Computed values

ωB97X-D3(BJ) gives the reaction Mo(N(CH3)2)4(g) + SiH2Cl2(g) → Mo(N(CH3)2)3(SiHCl2)(g) + HN(CH3)2(g) a length of the newly formed Mo–Si bond in the first product of 2.44 angstrom, a Mayer bond order between the newly bonded Mo and Si atoms in the first product of 1.04, a Hirshfeld charge q(Mo) in the first product of 0.51 e, a H-N bond length in the second product (bond formed by the reaction) of 1.01 angstrom and a Mayer bond order (MBO) of the newly formed H–N bond in the second product of 0.98.